crystal; space group; method; absorptive part of the interband relative permittivity at 3 eV; absorptive part of the interband relative permittivity at 5 eV
Ga9ZnSc2; P4/mmm; r2SCAN; 12; 5.5